Simulation summary

Crystal  Symmetry  Case  Method  Remark  ν at 50% cumulative κL [THz]  Phonon mean free path ℓ at which the normalised accumulated κ is 50% [nm]
4H-SiC  P63mc  In on C's site, 4H polytype, hexagonal (h) C site, charge +2, 3 unpaired electrons, no free-carrier scattering, 1e20 defects/cm³, 300 K, relaxation-time approximation  PBEsol (partly with r2SCAN force constants) + T-matrix and Boltzmann transport  the same calculation in r2SCAN missed its lab check on dopants that give free carriers; the defect's scattering is probably a little low; leaves out scattering by the defect's spin or reorientation; from a small supercell, whose images affect the defect strongly  4.5  200
β-Si3N4  P63/m  Mn on Si's site, charge -2, 5 unpaired electrons, no free-carrier scattering, 1e20 defects/cm³, 300 K, relaxation-time approximation  PBEsol (partly with r2SCAN force constants) + T-matrix and Boltzmann transport  the same calculation in r2SCAN missed its lab check on dopants that give free carriers; the defect's scattering is probably a little low; leaves out scattering by the defect's spin or reorientation; may not be converged in the phonon mesh; this method makes the pure crystal's conductivity far too high  2.6  270
rhombohedral ZnInGaO₄ (indium gallium zinc oxide)  R3m, rhombohedral  As_{In} center, ordered structure, +2 charge state, defect concentration 1×10²⁰ cm⁻³, 300 K, RTA, electron-phonon scattering neglected  PBEsol (partly with r2SCAN force constants) + T-matrix and Boltzmann transport  the same calculation in r2SCAN missed its lab check on dopants that give free carriers; the defect's scattering is probably a little low; the real, disordered material conducts heat much less well  1.4  240
diamond (carbon)  -  B_{C} center, 1 × 10²⁰ cm⁻³ neutral defects, each with 1 unpaired spin, at 300 K within the RTA  PBEsol (partly with r2SCAN force constants) + T-matrix and Boltzmann transport  the same calculation in r2SCAN missed its lab check; leaves out scattering by the defect's spin or reorientation; the change in the bonds probably reaches beyond the atoms calculated; rough, as its electronic state depends on the k-points; the force constants are rough; sensitive to a small gap between the defect's levels  9.5  560
wurtzite AlN  P63mc  interstitial O, neutral, 1e20 defects/cm³, 300 K, relaxation-time approximation  PBEsol (partly with r2SCAN force constants) + T-matrix and Boltzmann transport  the same calculation in r2SCAN missed its lab check  3.6  340
rutile SnO2  P42/mnm  Pt on Sn's site, neutral, 1e20 defects/cm³, 300 K, relaxation-time approximation  PBEsol (partly with r2SCAN force constants) + T-matrix and Boltzmann transport  the same calculation in r2SCAN missed its lab check  2.8  62
β-gallia  C2/m, monoclinic  Y_{Ga} center, octahedral Ga site, neutral charge state, defect concentration 1 × 10²⁰ cm⁻³, T = 300 K, RTA  r2SCAN + T-matrix and Boltzmann transport  this method missed its lab check  2.1  69
ZB gallium(III) arsenide  -  Sn_{As} center, -1 charge state, 1 × 10²⁰ defects per cm³, at 300 K within the relaxation time approximation, excluding scattering by free carriers  HSE06 (partly with r2SCAN force constants) + T-matrix and Boltzmann transport  the same calculation in r2SCAN missed its lab check on dopants that give free carriers; the defect's scattering is probably a little low  1.6  230
α-aluminium oxide  -  As_{Al} center, charge state 0, defect concentration 1×10²⁰ cm⁻³, T = 300 K, within the RTA  HSE06 (partly with r2SCAN force constants) + T-matrix and Boltzmann transport  the same calculation in r2SCAN missed its lab check  3.9  48
c-silicon  -  Naᵢ center, +1 charge state, 1 × 10²⁰ defects per cm³, at 300 K within the relaxation time approximation, excluding scattering by free carriers  r2SCAN + T-matrix and Boltzmann transport  this method missed its lab check on dopants that give free carriers  1.9  1100
cubic BN (boron nitride)  F-43m, cubic  F_{N} center, charge state 0, defect concentration 1×10²⁰ cm⁻³, T = 300 K, within the RTA  r2SCAN + T-matrix and Boltzmann transport  this method missed its lab check; rough, as a distortion around the defect is nearly unstable  10  120
MgO  Fm-3m  La on Mg's site, charge +1, no free-carrier scattering, 1e20 defects/cm³, 300 K, relaxation-time approximation  PBEsol (partly with r2SCAN force constants) + T-matrix and Boltzmann transport  the same calculation in r2SCAN missed its lab check on dopants that give free carriers; the defect's scattering is probably a little low  6.2  19
diamond-cubic Ge  Fd-3m  Be on Ge's site, charge -2, no free-carrier scattering, 1e20 defects/cm³, 300 K, relaxation-time approximation  HSE06 (partly with r2SCAN force constants) + T-matrix and Boltzmann transport  the same calculation in r2SCAN missed its lab check on dopants that give free carriers; from a small supercell, whose images affect the defect strongly  1.3  630
zincite (zinc(II) oxide)  -  Nb_{Zn} center, +3 charge state, 1 × 10²⁰ defects per cm³, at 300 K within the relaxation time approximation, excluding scattering by free carriers  r2SCAN + T-matrix and Boltzmann transport  this method missed its lab check on dopants that give free carriers; the defect's scattering is probably a little low; the change in the bonds probably reaches beyond the atoms calculated  1.8  80
zinc-blende BP  F-43m  W on B's site, charge -1, no free-carrier scattering, 1e20 defects/cm³, 300 K, relaxation-time approximation  r2SCAN + T-matrix and Boltzmann transport  this method missed its lab check on dopants that give free carriers  6.4  68
wurtzite GaN  P63mc  F on N's site, charge +2, no free-carrier scattering, 1e20 defects/cm³, 300 K, relaxation-time approximation  PBEsol (partly with r2SCAN force constants) + T-matrix and Boltzmann transport  the same calculation in r2SCAN missed its lab check on dopants that give free carriers; the defect's scattering is probably a little low  2.0  1000